First-principles data

Calculations on ScZr3N [Pm-3m] with MACE-MPA-0 (machine-learned potential) yield a cell volume per atom of 18.9 Å^3/atom.